| Compound | Symmetry | Theory | Result |
|---|---|---|---|
| tetragonal BCuLaN | P4/nmm, No. 129 | r²SCAN | unscreened Drude plasma frequency ħω_p 5.09 eV; minimum unscreened ħω_p over polarizations 4.03 eV; ħω of the lowest plasmon 2.36 eV; width of the transparent region above the plasmon frequency 0.00 eV; localised surface plasmon Q factor (−ε1/ε2) for 633 nm light 0.81; solar absorptance of an opaque sample 42 % |
| trigonal Ca₂Ga₆Mg | P-3m1, No. 164 | r²SCAN | unscreened Drude plasma frequency ħω_p 4.93 eV; minimum unscreened ħω_p over polarizations 3.74 eV; ħω of the lowest plasmon 13.01 eV; localised surface plasmon Q factor (−ε1/ε2) for 633 nm light 0.45; solar absorptance of an opaque sample 30 %; visible transmittance T_vis at a film thickness of 10 nm 20 % |